At the DFT-r2SCAN level, Ti-site Ta in HfTiGe₂Si₂ (F222, no. 22) (sublattice concentration 1/6) shows a density of states within about 0.4 eV of the Fermi energy of 0.301 states/eV per atom.
According to DFT (LDA), a neutral missing Mo atom in KMo₂AgC₂ (P6̄m2, no. 187) (24 atoms per supercell) has a density of states within about 0.4 eV of the Fermi energy of 0.587 states/eV per atom.
At the PBE+D3(BJ) level, As substituting for S in TaWS2Se2 (P-6m2) (25% As) shows a density of states within about 0.4 eV of the Fermi energy of 0.456 states/eV per atom.
According to DFT-PBE, beta′-ZnAg (Pm3̄m, no. 221) has a density of states within about 0.4 eV of the Fermi energy of 0.253 states/eV per atom.
According to AM05, MnRh₂Pd₂In (Pm, no. 6) has a density of states within about 0.4 eV of the Fermi energy of 0.900 states/eV per atom, a degree of spin polarisation around EF of 25.03 % and a highest spin magnetic moment among all atomic sites of 3.491 Bohr magnetons.
According to DFT-r2SCAN, Hf₂Ti₃N₅ (I4/mmm, no. 139) has a density of states within about 0.4 eV of the Fermi energy of 0.385 states/eV per atom.
At the DFT-PBE level, C15 LaIr₂ shows a density of states within about 0.4 eV of the Fermi energy of 0.720 states/eV per atom.
At the DFT (LDA) level, Zr₂CS MAX phase shows a density of states within about 0.4 eV of the Fermi energy of 0.238 states/eV per atom.
At the DFT-PBE level, Hf-site W in HfZrC (Pmn2₁, no. 31) (sublattice concentration 1/8) shows a density of states within about 0.4 eV of the Fermi energy of 0.589 states/eV per atom.
According to AM05, neutral N on the C site in Nb₃CN₂ (P6̄m2, no. 187) (24 atoms per supercell) has a density of states within about 0.4 eV of the Fermi energy of 0.345 states/eV per atom.
According to DFT-r2SCAN, Ti₃C₂Si (P6₃/mmc, no. 194) has a density of states within about 0.4 eV of the Fermi energy of 0.296 states/eV per atom.
At the rev-vdW-DF2 level, a neutral missing vanadium atom in MoVS₂Se₂ (P6̄m2, no. 187) (24 atoms per supercell) shows a density of states within about 0.4 eV of the Fermi energy of 0.270 states/eV per atom, a net spin magnetization integrated over the cell of 0.000 Bohr magnetons and a highest spin magnetic moment among all atomic sites of 0.000 Bohr magnetons.
At the DFT-PBE level, Mo-site Mn in TaMo (Cmmm, no. 65) (doped with 12.5% manganese) shows a density of states within about 0.4 eV of the Fermi energy of 0.716 states/eV per atom.
At the DFT-PBE level, a neutral missing Ni atom (site 4 of 5) in Pt₃Ni₅Si₈ (Pm, no. 6) (32 atoms per supercell) shows a density of states within about 0.4 eV of the Fermi energy of 0.304 states/eV per atom.
At the DFT-r2SCAN level, neutral O at an interstitial site in ZrTe₂ (P3̄m1, no. 164) (27 atoms per supercell) shows a density of states within about 0.4 eV of the Fermi energy of 0.259 states/eV per atom.
According to DFT-PBEsol, rock salt NbC has a density of states within about 0.4 eV of the Fermi energy of 0.359 states/eV per atom.
At the DFT-PBE level, Zr-site Pb in ZrNbC₂ (P4/mmm, no. 123) (sublattice concentration 1/8) shows a density of states within about 0.4 eV of the Fermi energy of 0.304 states/eV per atom.
At the DFT-PBE level, a neutral missing Ge atom (site 6 of 6) in Ge₃C (P3m1, no. 156) (32 atoms per supercell) (remark: doubtful: a label or description may not fit the structure that was computed) shows a density of states within about 0.4 eV of the Fermi energy of 0.191 states/eV per atom.
According to DFT-PBEsol, Fe-site Al (site 1 of 3) in Fe₃O₄ (F4̄3m, no. 216) (sublattice concentration 1/12) has a density of states within about 0.4 eV of the Fermi energy of 0.652 states/eV per atom, a degree of spin polarisation around EF of -42.04 %, a net spin magnetization integrated over the cell of 30.77 Bohr magnetons and a highest spin magnetic moment among all atomic sites of 3.500 Bohr magnetons.
At the DFT (LDA) level, S-site P (site 2 of 3) in NbWS₃Se (Pmm2, no. 25) (doped with 8.33% phosphorus) shows a density of states within about 0.4 eV of the Fermi energy of 0.467 states/eV per atom.
At the DFT-r2SCAN level, neutral Nb on the Al site in Nb₂AlC MAX phase (P6₃/mmc, no. 194) (32 atoms per supercell) shows a density of states within about 0.4 eV of the Fermi energy of 0.391 states/eV per atom.
According to DFT-r2SCAN, a neutral missing O atom (next to 1 Ta and 1 Ti) in Sr₂TiTaO₆ (P4/mmm, no. 123) (30 atoms per supercell) has a density of states within about 0.4 eV of the Fermi energy of 0.261 states/eV per atom.
At the DFT-PBE level, Ta on a lattice site in bcc Mo (doped with 12.5% tantalum) (remark: doubtful: differences from other cells or methods may come from unequal k-meshes, smearings or other settings) shows a density of states within about 0.4 eV of the Fermi energy of 0.568 states/eV per atom.
According to DFT-PBE, PtBi2 (P31m) has a density of states within about 0.4 eV of the Fermi energy of 0.432 states/eV per atom.